Computed values

HSE06 run on C on O's site near the interface of amorphous Al2O3 on amorphous InGa3Zn2O8, 1.0 Å into the amorphous InGa3Zn2O8 from interface 1 (remark: one site in one model; shallow levels aren't counted; includes a wider rearrangement of the stack) finished: stable charge across the gap of amorphous InGa3Zn2O8 = 6 e